Simulation summary

At the G0W0@ωB97X-D3(BJ)//ωB97X-D3(BJ) level, gaseous SiMe(OEt)2 (name: diethoxo(methyl)silicon) (remark: not checked against measurements) shows an E_B of occupied level 7 (numbered from the HOMO, degenerate levels grouped) of 11.9 eV, an E_B of occupied level 8 (numbered from the HOMO, degenerate levels grouped) of 12.1 eV, an E_B of occupied level 9 (numbered from the HOMO, degenerate levels grouped) of 12.5 eV, an E_B of occupied level 10 (numbered from the HOMO, degenerate levels grouped) of 13.4 eV, an E_B of occupied level 11 (numbered from the HOMO, degenerate levels grouped) of 13.7 eV and an E_B of occupied level 12 (numbered from the HOMO, degenerate levels grouped) of 14.0 eV. At the harmonic transition-state theory on rev-vdW-DF2 level, the reaction Rh(acac)(CO)2* → Rh(CO)2* + acac* on Rh(100) (acac: acetylacetonate) (remark: this method missed its lab check on barriers) shows a base-10 logarithm of the forward reaction rate constant in s⁻¹ at 200 °C of 2.7, a base-10 logarithm of the forward reaction rate constant in s⁻¹ at 300 °C of 4.7, a base-10 logarithm of the forward reaction rate constant in s⁻¹ at 400 °C of 6.0, a log10 of the site-normalized backward rate constant in s⁻¹ at unit coverages, 300 °C of 5.1 and a log10 of the reactive sticking coefficient at 300 °C of 0.0. According to ωB97M-V//ωB97X-D3(BJ), the gas-phase abstraction Cu(P(CH3)3)(acac) + O → Cu(CH3C(O)CHC(CH2)O)(P(CH3)3) + OH (acac: acetylacetonate) has an Eckart tunnelling factor κ at 100 °C for the highest TS of 1, an Eckart tunnelling factor κ at 200 °C for the highest TS of 1, an Eckart tunnelling factor κ at 300 °C for the highest TS of 1 and an Eckart tunnelling factor κ at 400 °C for the highest TS of 1. According to B3LYP-D4/C-PCM, the second transition state in the aqueous cleavage of the Ge-O bond of Ge(OH)F2-OSiH3 (a cluster model of SiGe's oxide) by OH⁻ (3 further explicit waters, etchant at 1 mol/L, associative path; at this point: 2 H transfers) has a length of the Ge–O bond to the leaving group of 1.785 Å and a magnitude of the imaginary frequency ν‡ of 903 cm-1. According to r²SCAN-D4/SMD//B3LYP-D4, Ge-Si bond oxidation of the SiGe model cluster GeH(SiH3)2-SiH3 by aqueous peroxyacetic acid/HF (3 further explicit waters, etchant at 1 mol/L, its parts already together, one-step oxidation) (remark: this method missed its lab check; the change with temperature is unreliable; ωB97M-V's barriers for Ge and SiGe are far above those from measured etch rates) has a lg(k/s⁻¹) per bond from Eyring theory at 80 °C and c(preassociated etchant) = 1 mol/L of -0.4. According to rev-vdW-DF2, an ordered monolayer of the thiol C6HF5S (R-SH → RS* + ½ H2, R = pentafluorophenyl) on bare Ir(111) (2.62 molecules per nm², 1 per cell) (remark: this kind of calculation missed its lab check; a ring has leant over, and binds through its carbons) has a height of the monolayer's topmost atom above that of the uncoated surface, excluding hydrogen atoms of 4.8 Å. According to r2SCAN, an In atom (bonded to 6 O; 3.71 Å from the defect) at interstitial H (charge -1; as a hydroxyl; nearest metals In at 2.7 Å, Zn at 2.7 Å, Zn at 2.7 Å, Ga at 2.9 Å and Zn at 3.0 Å) in amorphous InGaZnO_x (In/Ga/Zn molar ratio 2/1/2) (remark: such values missed their lab check, which had only other elements; a learned potential made the glass; metals trap two of the electrons, and in HSE06 such forms are almost never as stable as charge +1; includes a lasting rearrangement of the glass) has a ¹¹⁵In quadrupolar coupling constant C_Q of 157 MHz and a quadrupolar asymmetry of 0.57. According to r2SCAN, an O atom (bonded to 2 In and 2 Zn; 3.07 Å from the defect) at two interstitial H from a split H2 (charge 0; as one H on metal and a hydroxyl; the metals nearest to either H are Zn at 1.7 Å, Zn at 2.0 Å, In at 2.5 Å, In at 2.6 Å and In at 2.6 Å) in amorphous InGaZnO_x (In/Ga/Zn molar ratio 5/1/3) (remark: not checked against measurements; a learned potential made the glass; with the core hole its sign may differ) has an initial-state O 1s core-level binding energy shift relative to the O average in the defect-free film of -0.19 eV and an O 1s binding energy shift without final-state effects, relative to the same atom in the absence of the defect of -0.12 eV. At the r2SCAN level, cleavage on the (110) plane of cubic zinc telluride ZnTe (F-43m) (cut between atomic planes 2.16 Å apart, with Zn and Te outermost on both sides) (remark: on a k-mesh that may miss the band edges) shows a theoretical energy gap E_g after rigid separation to a large distance of 1.42 eV. At the binary-encounter-Bethe (BEB) theory on G0W0 levels//ωB97X-D3(BJ) level, gaseous S(NEtMe)2 (name: bis(ethylmethylamido)sulfur) (remark: not checked against measurements) shows an electron-impact total ionization cross section (TICS) at 70 eV of 26.9 Å², an electron-impact total ionization cross section (TICS) at 100 eV of 26.0 Å², an electron-impact total ionization cross section (TICS) at 200 eV of 20.4 Å², an electron-impact total ionization cross section (TICS) at 500 eV of 11.8 Å² and an electron-impact total ionization cross section (TICS) at 1000 eV of 7.14 Å². At the rev-vdW-DF2 level, SiBr3I adsorbed on Si/Ti-terminated C54-TiSi2(131) (axes a < b < c) (remark: this method missed its lab check; an adsorbate has partly split; some starts fell apart, so it may be short-lived) shows an adsorption energy, with more negative values meaning stronger binding of -2.51 eV and an E_form using HBr, SiH4, HI and H2 gases as references of -5.41 eV. According to DD-PBE0 on r²SCAN geometries, Ir interstitial in a-Ga2O3 (charge +2, mean over cells) (remark: not checked against measurements; a learned potential made the glass; charge or spin leaves the guest in some cells; an electronic state is unsure; a lower path may be missing; the glass settles at the lowest site, which raises the barrier) has a ΔE‡ for 10 Å migration from the lowest-energy site of 4.16 eV.